crystal  space group  system  theory  result
triclinic Cs₅V₂Cl₁₂  P1̄, no. 2  -  r2SCAN+U+rVV10  first-neighbor distance r(V–Cl) 2.26 Å; first-neighbor distance r(Cs–Cl) 3.32 Å
monoclinic CeTiO₃Cl  C2/m, no. 12  -  r2SCAN+U  energy separation between the spin-up and spin-down valence band maxima 2.87 eV; opposite-spin CBM relative to the overall CBM 0.03 eV
Sn4AsTe7  P-3m1  119Sn Mössbauer spectrum  r2SCAN+rVV10  average Mössbauer isomer shift (IS) referenced to CaSnO₃ or SnO₂ 2.70 mm/s
SrSb3  C2/m  -  r2SCAN+rVV10  N(EF) with SOC 0.15 per eV per atom